rev-vdW-DF2 gives the (010) surface of HfMo [Cmmm] (14.7 Å film) a DOS within ~0.2 eV of E<sub>F</sub> of 1.051 states/eV per atom.
TPSS predicts that the (10-10) face of wurtzite boron monophosphide [P6<sub>3</sub>mc, No. 186] (film thickness 5.5 Å) has an electron affinity (EA) of 4.45 eV.
DFT-r2SCAN predicts that the (001) surface of TaNO [C2/m] (19.2 Å film) (remark: doubtful: it includes the strain energy of another functional's geometry) has a surface formation energy of 1.22 J/m².
WC gives IrRuNi2Cu4Al8 [Immm] (remark: doubtful: it includes the strain energy of another functional's geometry) a ΔH<sub>f</sub> of -0.48 eV atom⁻¹.
DFT-PBE gives InGaSb2 [R3m] a DOS within ~0.4 eV of E<sub>F</sub> of 0.064 states/eV per atom.
DFT-PBE gives the (100) surface of MnP-type CrP [Pnma] (10.7 Å film) (remark: doubtful) a mean NN distance of 2.314 angstrom, a distance between the top and bottom atomic planes of the slab of 9.840 angstrom and a minimum nearest-neighbour distance of 2.292 angstrom.
DFT-PBEsol gives a neutral vacancy on the Sc sublattice (VSc) in InScN<sub>2</sub> [R-3m, No. 166] (in-plane biaxial strain of -2%, (0001) orientation (pseudocubic {111}), 28-atom simulation cell) an avg. 1NN radial relaxation around the defect (+ outward, − inward) of 0.161 angstrom and a maximum host-atom displacement of 0.162 angstrom.
PW91 gives Zn<sub>6</sub>Sr<sub>3</sub>Sb<sub>2</sub>As<sub>4</sub> [C2/m, No. 12] a ΔH<sub>f</sub> of -0.61 eV atom⁻¹.